DFT results

r2SCAN meta-GGA gives Ti6Ir7Ga16 intermetallic in Fm-3m, #225 a first (lowest) plasmon energy of 18.81 eV. HSE06 hybrid DFT gives the complex formed by an Al-on-Si substitution and a C-on-O substitution in alpha-quartz SiO2 (remark: Al_Si–C_O(0) is lower with its parts further apart) an association energy (Al_Si (q = -1) + C_O (q = +1) → (Al_Si–C_O) (q = 0), > 0 is attractive) of 1.57 eV. r2SCAN meta-GGA predicts that the 197Au Mössbauer effect in La6Cu5Au intermetallic in Immm, #71 has a quadrupole splitting (QS) at the Au site of 0.18 mm/s, an electric field gradient V_zz at Au of 1.64 ×10²¹ V/m² and an Au quadrupolar asymmetry parameter η_Q of 0.24. r²SCAN+rVV10 gives rubidium sodium protactinium sulfide (RbNaPaS3) in P21/m, #11 a computed band gap including spin-orbit coupling of 0.42 eV.